| formula | space group | case | theory | remark | result |
|---|---|---|---|---|---|
| Ga5PAs3Sb | R3m | - | SevenNet-l3i5 (machine-learned potential) | - | bulk modulus 60 GPa |
| W2Mo2S5Se3 | P3m1 | - | rVV10 | without LO-TO splitting | highest zone-center phonon 420 cm-1 |
| Cu5 O6 Pb2 | P-31m, trigonal | - | SevenNet-0 (machine-learned potential) | - | lowest optical phonon at the zone centre (negative if imaginary) 43.52 cm⁻¹ |
| Cd1 Cu2 O3 | P3m1, trigonal | - | SevenNet-l3i5 (machine-learned potential) | - | shear modulus (Hill average) 11.42 GPa; Young's modulus (Hill average) 33.12 GPa; elastic constant C11 145.8 GPa; elastic constant C12 115.0 GPa; elastic constant C13 84.47 GPa; elastic constant C33 141.3 GPa |
| As3 B4 Sb1 | Cm, monoclinic | -3% (001) biaxial strain | HSE06@PBE | - | computed smallest direct gap 2.010 eV |
| Fe1 Mn1 Ni2 | P4/mmm, tetragonal | -3% (001) biaxial strain | MACE-MPA-0 (machine-learned potential) | - | energy relative to the unstrained cell 16.53 meV/atom; mean in-plane stress, positive in tension -8.055 GPa |
| ordered Hf₀.₅Zr₀.₂₅Ti₀.₂₅O₂ | P-4m2, tetragonal | (001) biaxial strain, ε∥ = +2.4%, ε⊥ = 0 | DFT-LDA | without LO-TO splitting | highest zone-center phonon 647 cm-1 |
| Cu2 F6 Mn1 | P2₁/c, monoclinic | - | PBE+U | - | lattice constant a 4.761 Å; lattice constant b 4.762 Å; lattice constant c 10.69 Å; β of the conventional cell 111.5 ° |
| Al6 Fe1 Mo1 | C2/m, monoclinic | +2.4% (100) biaxial strain | DFT (PBEsol) | - | longest distance from Mo to its first shell of neighbours 2.842 Å; strain normal to the (100) plane -1.523 % |
| SnPbSSe | R3m | - | DFT (PBE) | - | formation energy -0.48 eV/atom |
| O9 Pb1 Sr3 Ti2 | P4/mmm, tetragonal | - | DFT (PBE) | - | formation energy -2.59 eV/atom |
| Ge1 Hf2 N4 | Pm, monoclinic | - | DFT (PBEsol) | doubtful | hole mass (harmonic mean over directions) 2.027 m_e |